First-principles data

Within detailed balance with unit sticking on r2SCAN+rVV10//rev-vdW-DF2, adsorbed Al(C2H5)2I on Al-terminated θ-CuAl2(001) (remark: the same calculation in rev-vdW-DF2 missed its lab check on binding energies) is found to have a log10 of the desorption rate constant in s⁻¹ (200 °C) of 0.4.
The vacancy–O complex (v(Si)–O(i)) in 4H-silicon carbide (on the hexagonal site of Si, net spin 0 μB at charge 0 and 1 μB at charge -1) was studied in HISS (remark: the same atoms are lower as another defect; the spin is unsure; may be a broken-symmetry spin state; such values missed their lab check), where its vertical emission energy if radiative (electron capture at charge 0) equals 0.69 eV, its vertical photoionization energy (electron release from charge -1) equals 1.89 eV, its vertical emission energy if radiative (hole capture at charge -1) equals 1.79 eV and its vertical photoionization energy (hole release from charge 0) equals 2.99 eV.
Within RPBE, Zn diffusion along the Σ13 (320)[001] symmetric tilt grain boundary in fcc Cu (remark: the same calculation in r2SCAN missed its lab check) is found to have an activation energy including any defect formation (along [001]) of 0.70 eV and an activation energy including any defect formation (along [2-30]) of 1.23 eV.
A C atom (in C5H7O2; bonded to H and 2 C) of reacted acetylacetone (enol) (split into C5H7O2 (on Y) and H (on O)) on hydroxylated (111) surface of bixbyite-type Y2O3 with a bridging OH coverage of 3.1 nm⁻² (coverage 0.52 per nm²) was studied in PBEsol ΔSCF on r2SCAN+rVV10 geometries (remark: its lab check passed, but had no case like this; other products may be lower), where its core-level C 1s binding energy (from the vacuum level of the adsorbate-free surface, calibrated to one measured line) equals 288.65 eV.
Within r2SCAN on PBEsol geometries, Ti30Al45C25 (amorphous) (melt-quenched) (remark: some light atoms bonded to each other; a learned potential made the glass) is found to have a density of states at the Fermi level of 0.45 states/(eV atom).
gaseous MoF2Cl2 (name: dichlorodifluoromolybdenum) was studied in binary-encounter-Bethe (BEB) theory on G0W0 levels//ωB97X-D3(BJ) (remark: not checked against measurements), where its total electron-impact ionization cross section at 10 eV equals 0.0348 Å², its total electron-impact ionization cross section at 12 eV equals 0.232 Å², its total electron-impact ionization cross section at 15 eV equals 1.32 Å², its total electron-impact ionization cross section at 20 eV equals 4.21 Å², its total electron-impact ionization cross section at 30 eV equals 8.43 Å² and its total electron-impact ionization cross section at 50 eV equals 12.1 Å².
rock salt Al0.67Sc0.33N with As on 8.33% of the anion sites (stress-free, one quasi-random Al32Sc16N44As4 cell) was studied in HSE06 on r2SCAN+rVV10 geometries (remark: this method missed its lab check), where its calculated band gap (counting any defect levels) equals 1.1 eV.
Within RPBE on rescaled r2SCAN geometries, a free-standing 2.85 nm thick (001) film of tetragonal tantalum phosphide (space group I4_1md) (20 atomic layers, unlike faces with the top one Ta-terminated) (remark: this method missed its lab check on elements' work functions) is found to have a work function (mean of the top and bottom faces) of 4.58 eV.